Calculated properties

With rev-vdW-DF2//r2SCAN+rVV10, we obtain for the reaction C6H4N3* + H* → benzotriazole at a full inhibitor layer of benzotriazole (bound by benzotriazole + OH* → C6H4N3* + H2O; 2.1 per nm²) on amorphous SiO$_2$ film surface with an areal OH density of 4.1/nm² (1.45 nm² of surface per supercell) (remark: r2SCAN+rVV10 missed its lab check on layers' densities and losses; one patch of a glass that a learned potential made; the slab has a lower form) a ΔE$_{rxn}$ (adsorbed products) of 1.77 eV, a reaction energy with products at infinite separation of 2.63 eV and a by-product desorption energy of 0.86 eV.

Calculations on ZrCl$_4$/fluorinated β-Ga$_2$O$_3$(010) (F_t 2.9 nm⁻², F_br 8.7 nm⁻²) (not dissociated, surface concentration 0.73E14 cm-2) with rev-vdW-DF2//r2SCAN+rVV10 (remark: not checked against measurements; the surface is metastable, as it has a lower form; a bond of the surface opens) yield an E$_{ads}$ (negative for stable adsorption) of -1.68 eV.

Calculations on the second transition state in the aqueous cleavage of the Si-N bond of Si(NH2)2F-N(SiH3)2 (a cluster model of silicon nitride) by water (helped by H3PO4) (3 further explicit waters, etchant at 1 mol/L, associative path; at this point: H transfer) with B3LYP-D4/C-PCM yield a r(Si–N_leaving) of 1.744 angstrom and a magnitude of the imaginary frequency ν‡ of 622 1/cm.

With r2SCAN molecular dynamics, we obtain for the recoil ejection of Cl from the surface of initially bare TiN(100), then modified (added Cl: 5.6 per nm²) (kick along the outward normal to the Cl atom, which has 1 Cl-Ti bond to the surface and is outermost, 0.71 nm² cell at 0 K) (remark: not checked against measurements; the fragment may still share charge with the slab where its flight was stopped; from the kinematics of one elastic head-on hit from behind, so not a sputtering threshold) a He ion energy required to give the threshold recoil in a head-on elastic collision of 11.6 eV, a Ne ion energy required to give the threshold recoil in a head-on elastic collision of 4.56 eV, an Ar ion energy required to give the threshold recoil in a head-on elastic collision of 4.24 eV, a Kr ion energy required to give the threshold recoil in a head-on elastic collision of 5.05 eV, a Xe ion energy required to give the threshold recoil in a head-on elastic collision of 6.30 eV and a minimum electron kinetic energy needed to reach the recoil threshold of 64.2 keV.

Calculations on B replacing Si at the (131) twin boundary in C54-phase TiSi$_2$ (on the Si site 2.2 Å from the boundary plane, 1 solute atom per 0.73 nm², a < b < c setting) with r²SCAN (remark: not checked against measurements) yield an impurity segregation energy with respect to a substitutional lattice site in bulk TiSi$_2$ (negative if bound) of -1.08 eV.

With DD-RSH-CAM + a hydrogenic model with r2SCAN's band mass, we obtain for S replacing N ($\mathrm{S_{N}}$) in GaN (remark: this method missed its lab check) a (+1/0) thermodynamic transition level above the valence band edge of 3.61 eV and a (+1/0) thermodynamic transition level below the conduction band edge of 0.03 eV. As measured, GaN (P63mc) has a defect level below the conduction band of 48 meV (for S, donor, ion-implanted) and a defect level below the conduction band of 48 meV (for S, donor, S-implanted and annealed, uncertainty 10 meV, temperature-dependent Hall).

Calculations on CH$_3$C(CH$_2$)OH adsorbed on the (111) facet of CoSi$_2$ with Si as the terminating layer with optB88-vdW//rev-vdW-DF2 (remark: the same calculation in rev-vdW-DF2 missed its lab check) yield an adsorption energy (negative values indicate binding) of -0.81 eV and an E$_f$ [CH$_4$(g)/H$_2$O(g)/H$_2$(g) reference] of 2.50 eV.

With r²SCAN, we obtain for H_i in amorphous InGaZnO$_4$ (H bound to Zn/Ga at 1.71/1.80 Å, q = -1, no O closer to H than the one at 2.43 Å) (remark: a learned potential made the glass; this method's wavenumbers just missed their lab check) a frequency of the highest harmonic H mode of 1338 1/cm and a net Bader charge of H of -0.46 e.

Calculations on the reaction Hf(OtBu)4 → C16H35HfO4* + H* (by C-H scission; Hf(OtBu)4 = tetrakis(tert-butoxo)hafnium) at a full inhibitor layer of bis(dimethylamino)dimethylsilane (bound by SiMe2(NMe2)2 → SiC6H17N2* + ½ H2; 1.9 per nm²) on pristine Ru(0001) (1.57 nm² of surface per supercell) with optB88-vdW//r2SCAN+rVV10 (remark: not checked against measurements; the inhibitors move aside, over an unknown barrier) yield a transition-state energy relative to the separated reactants of 0.98 eV, a barrier height measured from the adsorbed state of 2.18 eV, a transition-state destabilization by the inhibitor (positive if raised), inhibited minus uninhibited surface at their respective best sites of 2.70 eV and a reaction energy to the adsorbed products, relative to the separated reactants of -0.17 eV.

Calculations on a free-standing (001) film of 6 cation layers cut from brookite (Pbca) TiO2 (indexed on a 9.2 × 5.4 × 5.1 Å cell, with 2 × (O replaced by NH) on each face per 50 Å² cell) with r2SCAN+rVV10 (remark: not checked against measurements) yield a mean cation–anion bond length in cation layer 1 (numbered from the surface, average of the two faces) of 1.914 angstrom, a mean cation–anion bond length in cation layer 2 (numbered from the surface, average of the two faces) of 1.936 angstrom and a mean cation–anion bond length in cation layer 3 (numbered from the surface, average of the two faces) of 1.940 angstrom.

Calculations on Co single atom on a free-standing 1H-WSe$_2$ monolayer with a single O-for-Se substitution in the top Se layer with rev-vdW-DF2 on r2SCAN+rVV10 geometries (remark: not checked against measurements; assumes that the spin changes freely) yield a crossing barrier from the upper face to the lower face, with the landed adatom as initial state of 1.16 eV, an E$_a$ for penetration of the sheet from below, from the landing site of 1.55 eV and an energy barrier for passing through the monolayer from its lowest-energy site of 1.69 eV.

With transition-state theory on r2SCAN+rVV10, we obtain for bis(dimethylamino)dimethylsilane adsorbed on bare Mo(110) (1.12 nm² cell, gas at 10 Pa) (remark: crowded by its periodic images) a log10 of the equilibrium fractional coverage by the intact molecule at 250 °C, ignoring reactions of -0.1.

Calculations on the gas-phase dissociative ionization e⁻ + AlH(OSiMe3) → Al(OSiMe3)⁺ + H + 2 e⁻ with r2SCAN-D4//ωB97X-D3(BJ) (remark: not checked against measurements) yield a reaction threshold energy from thermochemistry at 0 K of 9.96 eV.

With r2SCAN-D4//ωB97X-D3(BJ), we obtain for a gas-phase oxidative-addition intermediate (reactants Co(CO)$_3$ + SiH$_2$Cl$_2$, product CoH(SiHCl$_2$)(CO)$_3$) (doublet, with both the old and the new bonds, off the path) (remark: not checked against measurements) a 298 K enthalpy referenced to the isolated reactants of -60.9 kJ mol⁻¹.

With transition-state theory on optB88-vdW//r2SCAN+rVV10, we obtain for TiCl4 adsorbed on a full inhibitor layer of acetic acid (bound by AcOH + NH2* → C2H3O2* + NH3; 4.3 per nm²) on a-Si$_3$N$_4$ with an areal density of 4.3 per nm² for NH$_2$ and 4.3 per nm² for NH (at a gas pressure of 10 Pa, in a 1.16 nm² simulation cell) (remark: not checked against measurements; one patch of a glass that a learned potential made; the slab has a lower form; with estimated vibrations) a log10 of the equilibrium fractional coverage by the intact molecule at 250 °C, ignoring reactions of -3.0.

With r2SCAN+rVV10 on r2SCAN geometries, we obtain for an excess Al atom in non-crystalline SnO$_2$ (E$_F$ at midgap) (remark: not checked against measurements; a learned potential made the glass) a lowest-energy charge state of 3 e.

Calculations on the gas-phase reaction AlMe3 + NH3 → AlMe2(NH2) + CH4 with transition-state theory on PBE0-D3(BJ) (remark: not checked against measurements; the barrier from the reactants' complex may be much higher) yield a log10 of the reaction frequency per molecule (s⁻¹) in 100 Pa of co-reactant at 200 °C of 1.6, a log10 of the reaction frequency per molecule (s⁻¹) in 100 Pa of co-reactant at 300 °C of 1.8 and a log10 of the reaction frequency per molecule (s⁻¹) in 100 Pa of co-reactant at 400 °C of 2.0.

Calculations on a cluster of 6 Bi atoms on the 2×1-reconstructed Si(100) surface with one H adsorbed on each dimer atom (minimum-energy piled-up or vertical arrangement) with r2SCAN+rVV10 yield a minimum Bi–Bi distance within the cluster of 2.99 angstrom, a minimum distance to surface H atoms of 2.81 angstrom, a Bader charge transfer from the cluster to the support (positive when the cluster loses electrons) of 0.18 e, a net Hirshfeld spin moment of the cluster of 0.0 μ_B and a cluster–support adhesion energy, E$_{adh}$ (gas-phase cluster fixed in the adsorbed geometry as reference, positive for binding) of 0.93 eV.

Calculations on atomic Cl adsorbed on amorphous Al2O3 with 7.2 F per nm² (coverage of 0.90 nm⁻²) with HSE06-D3//r2SCAN+rVV10 (remark: not checked against measurements; one small patch, and a learned potential made the glass; the surface is metastable, as it has a lower form; a bond of the surface opens) yield an E$_{ads}$ (negative for stable adsorption) of -0.75 eV and an adsorption energy E$_{ads}$, with ½ E(Cl$_2$) as the adsorbate reference of 0.56 eV.

Calculations on adsorbed H* on the (111) facet of Pt (space group Fm$\bar{3}$m) (H* in the middle of the terrace (CN = 2 to terrace Pt), one adsorbate per 8.3 Å step length, non-reconstructed (332) vicinal slab, 12.8 Å terraces, close-packed B-step with a triangular microfacet) with GGA-PBEsol yield a perpendicular distance d$_⊥$ above the bulk-terminated terrace of 1.13 angstrom and a minimum H-Pt distance of 1.76 angstrom.

With r2SCAN-D4//ωB97X-D3(BJ), we obtain for gaseous TaCl4(NEt2) (name: tetrachloro(diethylamido)tantalum) (remark: not checked against measurements) a vertical ionization energy of 9.14 eV, a vertical first electron affinity of 1.46 eV, an adiabatic electron affinity (AEA) of 1.78 eV and a negative-ion vertical detachment energy of 2.15 eV.

Calculations on Si-O bond breaking by F⁻(aq) in SiO$_2$ modeled as a Si(OSiH$_3$)$_2$(OH)-OSiH$_3$ cluster (3 additional explicit water molecules, 1 M etchant, associative mechanism) with DLPNO-CCSD(T)/CBS//B3LYP-D4 plus ωB97M-V/SMD solvation (remark: this method missed its lab check) yield an activation free energy at 25 °C (largest rise from the reactants or any earlier minimum) of 82.0 kJ mol⁻¹ and a log₁₀(k$_{TST}$/s⁻¹) per bond (25 °C, [etchant] = 1 M) of -1.6.

Calculations on an O atom (neighbours Ga at 1.86 Å (which has 4 O), Zn at 1.97 Å (4 O), In at 2.04 Å (5 O); 3.13 Å from the defect) at an O vacancy (charge 0; the missing O was bonded to 1 In and 2 Ga; nearest metals Ga at 1.5 Å, Ga at 1.6 Å, In at 2.3 Å, Zn at 3.1 Å and Ga at 3.4 Å) in amorphous InGaZnO_x (In/Ga/Zn molar ratio 1/1/2) (1 eV smearing, energy calibration from the experimental ZnO peak position) with r2SCAN with half a core hole (remark: such values missed their lab check; a learned potential made the glass) yield a X-ray absorption onset E$_{onset}$ at the O K edge (0.25 Mb criterion) of 531.34 eV, an intensity-weighted mean energy of the O K-edge absorption (528–548 eV) of 538.72 eV, an O K-edge XANES peak energy (peak 1 of 2) of 536.1 eV and an O K-edge XAS peak position (peak 2 of 2) of 542.1 eV.

Calculations on a complex of an O vacancy and 2 substitutional La (replacing 2 neighboring Hf) close to the amorphous HfO$_2$/amorphous In$_2$O$_3$ interface (1.0 Å deep in a-HfO$_2$, measured from interface 1) with HSE06 (remark: one site in one model) yield a spin-only total magnetic moment of the supercell, charge state 0 of 0.00 μ_B.

With rev-vdW-DF2, we obtain for the surface reaction cyclo[C(CCHO)CCHCHCH](ads) → cyclo[C(CCO)CCHCHCH](ads) + H(ads) on Rh(211) (remark: not checked against measurements) a reaction energy with each species adsorbed separately of -0.05 eV.

Calculations on the reaction Si-OH + HCl → Si-Cl + H2O of one molecule with one Si-OH bond in amorphous SiO$_2$ network averaging 1/6 OH group per Si atom (model stoichiometry Si$_{36}$O$_{75}$H$_6$) (attack at Si with 4 O nearest neighbors, breaking a typical 1.62 Å bond to O, which has 1 H and 1 Si as neighbors and a bond angle of 115°) with r2SCAN+rVV10 (remark: the glass is a bond-switching model) yield a ΔE$_{ZPE}$ (free gas + empty glass → pre-reactive complex) of 0.07 eV and a zero-point contribution to the reaction energy (referenced to the isolated molecule and the empty glass, by-product in the gas phase) of 0.04 eV.

Calculations on the gas-phase dissociative electron attachment e⁻ + SnMe2(OH) → SnMe(OH) + CH3⁻ with B2GP-PLYP-D3(BJ)//ωB97X-D3(BJ) (remark: not checked against measurements) yield a reaction threshold energy from thermochemistry at 0 K of 1.21 eV.

Calculations on an Al atom (bonded to 3 F, and to Cu of the surface) of intact adsorbed AlF3 on bare Cu(111) (coverage 1.14 per nm²) with r2SCAN+rVV10 yield a min. Al-F bond distance of 1.65 angstrom, a longest Al–F bond length of 1.69 angstrom, a length of the Al-Cu bond to the substrate of 2.52 angstrom and a z coordinate relative to the highest non-hydrogen atom of the slab without adsorbate of 2.2 angstrom.

With optB88-vdW//rev-vdW-DF2, we obtain for the reaction Ir(EtCp)(chd)* → Ir(EtCp)* + chd* on Ir(111) (chd: 1,3-cyclohexadiene) (remark: the same calculation in rev-vdW-DF2 missed its lab check; the path may rise further; only an estimate, as no saddle converged) a forward barrier E$_a$,fwd, referenced to the adsorbed reactant of 0.69 eV and a transition-state energy referenced to the vapor-phase reactant of -0.70 eV.

Calculations on the reaction SiH2Cl2(g) → SiHCl2* + H* (dissociative adsorption) at two neighbouring atoms of a step's edge (bare Si and bare Si) on 4H-SiC(000$\bar{1}$) with bilayer-height steps and H termination away from the reaction site (slab model with a 2.62 nm² lateral cell) with r2SCAN+rVV10 yield a d_Si-Si (new bond, final state) of 2.41 angstrom and a H–Si distance for the bond formed in the reaction, in the product of 1.49 angstrom.

With ωB97M-V//ωB97X-D3(BJ), we obtain for the ligand-exchange pathway from SiH$_2$Cl$_2$ + Al(C$_2$H$_5$)$_3$ to SiHCl$_2$CH$_2$CH$_3$ + AlH(C$_2$H$_5$)$_2$ in the gas phase (remark: not checked against measurements) a ΔH of reaction at 298 K of -25.1 kJ mol⁻¹, a Gibbs free energy of reaction at 100 °C and 1 bar of -28.0 kJ mol⁻¹, a Gibbs free energy of reaction at 200 °C and 1 bar of -29.2 kJ mol⁻¹, a Gibbs free energy of reaction at 300 °C and 1 bar of -30.6 kJ mol⁻¹ and a Gibbs free energy of reaction at 400 °C and 1 bar of -32.0 kJ mol⁻¹.

Calculations on the gas-phase dissociative ionization e⁻ + ZnMe2(NH3) → ZnMe2 + NH3⁺ + 2 e⁻ with ωB97M-V//ωB97X-D3(BJ) (remark: not checked against measurements) yield a reaction threshold energy from thermochemistry at 0 K of 10.38 eV.